Simulation summary

formula & symmetry & case & theory & remark & result \\
\hline
CaP3 & P-1 & (100) surface, ending in half a plane of P over P and, on the other side, ending in half a plane of P over Ca & DFT-r2SCAN & - & avg. surface energy γ$_s$ 0.81 J m-2; average tensile surface stress (τ$_{11}$ + τ$_{22}$)/2 1.1 N/m \\
tetragonal Zn$_2$SnSe$_4$ & I$\bar{4}$, no. 82 & $\mathrm{Mn_{Sn}}$ defect & r2SCAN+rVV10 with HSE06 band edges & - & acceptor ionization energy (-1/0) 0.77 eV; (-1/0) CTL below the CBM 1.00 eV; (-2/-1) CTL above the VBM 1.25 eV; (-2/-1) CTL below the CBM 0.52 eV \\
cubic AlCr$_2$Se$_4$(110) slab & Fd$\bar{3}$m, no. 227 & terminated by AlCrSe$_2$ over Se & DFT-r2SCAN & - & work function 4.58 eV \\
KTP-type RbTiO(PO$_4$) & - & $\mathrm{Al_{Ti}}$ defect, site at 0.25 0.76 0.82, multiplicity 4, Wyckoff letter a & r2SCAN with HSE06 band edges & - & free-to-bound emission linewidth at 300 K (electron capture in charge state 0) 0.84 eV \\
Ag2Al2Se3S & C2 & N on Se's site, site 4c at 0.25 0.73 0.72 & r2SCAN with HSE06 band edges & further charges may be stable & number of unpaired electrons in the 0 charge state 1; number of unpaired electrons in the -1 charge state 0.00 \\
rhombohedral ordered CdSe$_{0.2}$S$_{0.8}$ & R3m, no. 160 & $\mathrm{F_{Se}}$ defect & DFT-HSE06 & - & (0/+1) CTL above the VBM 1.69 eV; donor ionization energy (0/+1) 0.03 eV \\
triclinic CuZn$_3$InS$_5$ & P1, no. 1 & $\mathrm{Co_{Zn}}$ defect, site at 0.0 0.2 0.4, multiplicity 1, Wyckoff letter a & r2SCAN with HSE06 band edges & further charges may be stable & number of unpaired electrons in the 0 charge state 3; number of unpaired electrons in the -1 charge state 2 \\
hexagonal CrS$_2$ & P6$_3$/mmc, no. 194 & - & r2SCAN+rVV10 & - & monolayer thickness t (top to bottom atomic plane) 2.91 angstrom; lattice strain on going from bulk to free-standing monolayer 0.0 %; layer-to-layer distance in the crystal 6.08 angstrom; shortest distance between atoms in adjacent layers 3.64 angstrom \\
Pb₂SmAl₃O₈ & No. 224 & vacancy on the oxygen sublattice, site 8e at 0.14 0.14 0.14 & DD-RSH-CAM & The perfect crystal gains by a distortion that a defect or a carrier set off in another calculation, so it is probably unstable at 0 K, and these numbers are for the undistorted form; 4f levels left out & (-2/-1) CTL above the VBM 4.94 eV; (-2/-1) CTL below the CBM 0.32 eV \\
monoclinic Lu$_2$Cr$_2$C$_3$ & C2/m, no. 12 & - & DFT-r2SCAN & - & volume 12.7 Å^3/atom \\
Mg2ZnO3 & P-3m1 & O vacancy, site 2d at 1/3 2/3 0.83 & DD-RSH-CAM & further charges may be stable & (+1/+2) CTL above the VBM 3.77 eV; (+1/+2) CTL below the CBM 2.95 eV; (0/+1) CTL above the VBM 4.21 eV; donor ionization energy (0/+1) 2.50 eV \\
post-perovskite MgGeO$_3$ & Cmcm, no. 63 & $\mathrm{Mg_{i}}$ defect, growth conditions most conducive to defect formation & r2SCAN with HSE06 band edges & - & formation energy with the Fermi level at midgap 4.35 eV \\